Simulation summary

Ru2WNb2Ta (P4mm, no. 99), +1.5% (110) biaxial strain / SevenNet-l3i5 (machine-learned potential) / strain energy Es: 5.198 meV/atom / average in-plane stress (σxx + σyy)/2 (tensile > 0): 3.279 GPa
Ag2Sr (Imma, no. 74), +1% (001) biaxial strain / SevenNet-l3i5 (machine-learned potential) / strain energy Es: 0.785 meV/atom / average in-plane stress (σxx + σyy)/2 (tensile > 0): 0.463 GPa